formula	space group	system	functional	result
zirconium tungsten sulfide (ZrWS<sub>5</sub>)	P2<sub>1</sub>/m	-	r2SCAN+rVV10	formation energy per atom -1.08 eV per atom
CoSi<sub>2</sub>P<sub>3</sub> (0 1 0)	Imm2	without spin polarization	DFT (PBEsol)	γ<sub>surf</sub> 0.66 J m⁻²